crystal & space group & system & method & remark & ΔE$_{sub}$ [eV] \\
\hline
rock-salt cesium chloride & - & Te substitutional on Cl, 1/16 substitution & WC & doubtful: it includes the strain energy of another functional's geometry & 3.94 \\
orthorhombic lithium metagermanate & Cmc2$_1$, orthorhombic & Al substitutional on Ge, 1/6 substitution & DFT-r2SCAN & doubtful & -0.94 \\
trigonal ordered MoS$_{1.5}$Te$_{0.5}$ & P3m1, trigonal & Se substitutional on Te, 1/4 substitution & r2SCAN+D3(BJ) & - & -1.02 \\
hexagonal MoSeTe & P6$_3$mc, hexagonal & Bi substitutional on Te, 1/8 substitution & DFT (LDA) & doubtful: it includes the strain energy of another functional's geometry & 1.35 \\
trigonal SnMoS$_2$Se$_2$ & P3m1, trigonal & Sb substitutional on Sn, 1/4 substitution & r2SCAN+rVV10 & doubtful: it includes the strain energy of another functional's geometry & 0.88 \\
monoclinic AlB$_5$N$_6$ & Cm, monoclinic & P substitutional on N (site 3 of 6), 1/24 substitution & DFT (LDA) & - & 4.92 \\
monoclinic Pt$_3$Zn$_3$Ge$_2$ & Pm, monoclinic & In substitutional on Zn (next to 5 Pt and 1 Zn), 1/12 substitution & DFT-PBE & doubtful: it includes the strain energy of another functional's geometry & 0.14 \\
orthorhombic AlB$_2$P$_2$As & Imm2, orthorhombic & Si substitutional on Al, 1/5 substitution & DFT-PBEsol & - & 0.90 \\
rhombohedral thallium hexafluorophosphate & R$\bar{3}$m, rhombohedral & Cd substitutional on Tl, (0001) biaxial strain ε$_∥$ = -1% (ordered-cell indexing), 1 of 4 sublattice sites & DFT-PBEsol & - & 2.19 \\
monoclinic SnPtS$_2$Se$_2$ & Pm, monoclinic & Sb substitutional on Se (next to 2 Pt and 1 Sn), 1/8 substitution & r2SCAN+rVV10 & doubtful: it includes the strain energy of another functional's geometry & 1.01 \\
P-gold(I) bromide & - & S substitutional on Br, 1-in-16 doping, with +1.2% equibiaxial strain parallel to (001) & PBE+D3(BJ) & - & 1.00 \\
CuAl3 & P4/mmm & Cd substituting for Al (next to 12 Al), 1 in 24 & PET-OMAD-S (machine-learned potential) & - & 0.54 \\
trigonal WMoSeTe$_3$ & P3m1, trigonal & Bi substitutional on Se, 1/4 substitution & optB88-vdW & doubtful: it includes the strain energy of another functional's geometry & 1.87 \\
cubic ruthenium & Fm$\bar{3}$m, cubic & Au on a lattice site, 1/27 substitution & DFT-PBEsol & doubtful: it includes the strain energy of another functional's geometry & 0.57 \\
triclinic In$_2$PO$_5$ & P$\bar{1}$, triclinic & F substitutional on O (site 3 of 5), 1/20 substitution & DFT-r2SCAN & doubtful: it includes the strain energy of another functional's geometry & 1.53 \\
orthorhombic ordered Sn$_{0.75}$Ge$_{0.25}$O$_2$ & Cmmm, orthorhombic & In substitutional on Sn (site 2 of 2), 1/6 substitution & MACE-MPA-0 (machine-learned potential) & - & 1.36 \\